When SnMoS4 (P2/m) is calculated with SCAN (remark: doubtful: it includes the strain energy of another functional's geometry), the ΔEf is -0.5 eV per atom.
When K3LiO2 (Pn-3m) is calculated with PBEsol, the ΔEf is -1.1 eV per atom.
We ran PBE on Sn3S2Se (#12) (C2/m site ordering) and found that its ΔEf is -0.4 eV per atom.
When MoWGeSi3 (#8) is calculated with PET-MAD-S 1.6 (machine-learned potential), the ΔEf is -0.3 eV per atom.
When AlAg2Li (#221) is calculated with PET-MAD-S 1.6 (machine-learned potential), the ΔEf is -0.2 eV per atom.
When AlGa5As6 (#8) is calculated with PBEsol, the ΔEf is -0.3 eV per atom.
When Sn2HgMg2S5 (#139) is calculated with r2SCAN (remark: doubtful: it includes the strain energy of another functional's geometry), the ΔEf is -0.8 eV per atom.
When silicon carbide (SiC) (#44) is calculated with PET-MAD-S 1.6 (machine-learned potential), the ΔEf is 0.3 eV per atom. In experiments on SiC (phase not stated), the formation enthalpy is -65.3 kJ/mol (298 K, marked uncertain).
When RbBr2Cl (#123) is calculated with PBEsol, the ΔEf is -1.1 eV per atom.
When Ru2AsS (#25) is calculated with PBEsol (remark: doubtful: it includes the strain energy of another functional's geometry), the ΔEf is 0.0 eV per atom.
We ran PBEsol on CuAuRb6O2 (#187) and found that its ΔEf is -0.5 eV per atom.
When Al2YLaO6 (#164) is calculated with r2SCAN (remark: doubtful: it includes the strain energy of another functional's geometry), the ΔEf is -3.5 eV per atom.
We ran r2SCAN+rVV10 on TiMo2TaS8 (Pmm2) and found that its ΔEf is -1.2 eV per atom.
We ran PET-OMAD-S+D3(BJ) (machine-learned potential) on Sb4S3Se3 (#6) and found that its ΔEf is -0.3 eV per atom.
We ran PBE on YAlN2 (Pmmn) (remark: doubtful: it includes the strain energy of another functional's geometry) and found that its ΔEf is -1.2 eV per atom.
When BaSrZr2O6 (Amm2) (started as Amm2) is calculated with LDA (remark: doubtful: it includes the strain energy of another functional's geometry), the ΔEf is -3.6 eV per atom.
When AlInScN3 (#15) is calculated with PET-OMAD-S (machine-learned potential), the ΔEf is -1.0 eV per atom.
We ran PBE+U on WNiO3F2 (#63) and found that its ΔEf is -2.2 eV per atom.
When ZnCdB4H16 (Cmm2) is calculated with LDA (remark: doubtful: it includes the strain energy of another functional's geometry), the ΔEf is -0.1 eV per atom.
We ran TPSS on VSr2AlO6 (#123) (remark: doubtful: it includes the strain energy of another functional's geometry) and found that its ΔEf is -2.9 eV per atom.
When FeTi3Be2C (#227) is calculated with PBE, the ΔEf is -0.4 eV per atom.
We ran LDA on In2GaP2Sb (I4mm) and found that its ΔEf is 0.1 eV per atom.
When Au4SrCTe (#160) is calculated with AM05, the ΔEf is 0.3 eV per atom.
When TaW3Si5 (#8) is calculated with SevenNet-l3i5 (machine-learned potential), the ΔEf is -0.3 eV per atom.
When FeAuOS (#67) is calculated with PBE, the ΔEf is -0.2 eV per atom.
We ran PBE on TiNiSi2 (P4/mmm) (remark: doubtful: it includes the strain energy of another functional's geometry) and found that its ΔEf is -0.5 eV per atom.
When GaAgSeTe (#187) is calculated with LDA (remark: doubtful: it includes the strain energy of another functional's geometry), the ΔEf is 0.0 eV per atom.
We ran LDA on bismuth(III) selenide (Bi2Se3) (#166) (remark: doubtful: it includes the strain energy of another functional's geometry) and found that its ΔEf is 0.0 eV per atom. Experiment gives Bi2Se3 (R-3m) a formation enthalpy of -145.5 kJ/mol (298.15 K).
When Re2S3Te (P3m1) is calculated with PET-OMat-S (machine-learned potential) (remark: doubtful: it includes the strain energy of another functional's geometry), the ΔEf is -0.1 eV per atom.
We ran PW91 on Al3InC3 (#187) (remark: doubtful: it includes the strain energy of another functional's geometry) and found that its ΔEf is 0.3 eV per atom.
We ran PBE on MoCrC2 (#166) (remark: doubtful: it includes the strain energy of another functional's geometry) and found that its ΔEf is 0.1 eV per atom.
We ran PBEsol on Mg6SeTe5 (#164) and found that its ΔEf is -0.9 eV per atom.